Task: estimate the r2SCAN+rVV10 result for Mg$_3$TeO$_6$ (R-3).
Answer: m$_e$* 0.45 m₀

Task: estimate the DFT (r2SCAN) result for WHfO$_4$ (P-1).
Answer: V/N 11.6 Å^3/atom

Task: estimate the hybrid DFT (HSE06) result for a neutral O-site vacancy in Al$_2$SrO$_4$ (P2$_1$).
Answer: total magnetic moment difference (cell with one vacancy minus perfect cell) 0.00 Bohr magnetons

Task: estimate the r2SCAN+rVV10, without spin-orbit coupling, over all directions result for Nb$_2$F$_5$ (Im-3m) (remark: or more).
Answer: m$_e$* 50.00 m₀

Task: estimate the r2SCAN+rVV10 result for Zn$_4$P$_6$ON$_{12}$ (I-43m).
Answer: V/N 11.2 Å^3/atom

Q: What does r2SCAN+rVV10 give for AlSiCN (P3m1)?
A: The net spin moment is 0.00 μB/atom.

Q: What does DFT (r2SCAN) give for interstitial H in Mo3Zn3N (Fd-3m)?
A: The binding energy of a single interstitial H atom is -0.45 eV, the ΔV on adding one H atom is 1.4 Å³ and the Δμ$_{tot}$ of the cell upon incorporation of a single H atom is 0.00 Bohr magnetons.

Task: estimate the r2SCANh result for Al$_3$Ga$_{28}$AsO$_{48}$ (P1).
Answer: ΔE$_f$ -2.17 eV atom⁻¹

Q: What does hybrid DFT (HSE06) give for Gd$_{10}$S$_{19}$ (P4$_2$/n)?
A: The computed E$_g$ (direct) is 1.24 eV.

Task: estimate the DFT (r2SCAN) result for In$_8$Mg$_4$Sr (I4/mmm).
Answer: modulus of rigidity 14 GPa and modulus of elasticity 37 GPa

Task: estimate the r2SCAN+rVV10, without spin-orbit coupling, averaged at 300 K, over all directions result for SrInAlSe4 (P4/nbm).
Answer: average hole effective mass 0.97 m₀

Task: estimate the DFT (r2SCAN) result for Ni$_6$MoHf (P-6m2).
Answer: bulk modulus B$_0$ 225 GPa